First-principles data

DFT (PBEsol) predicts that NbWRu6Si4 [I4/mmm] has a lowest optical phonon at the zone centre (negative if imaginary) of 69.10 cm⁻¹.
B3LYP gives Ag2ZnSnTe4 [I-4] a volume of 34.4 Å³/atom.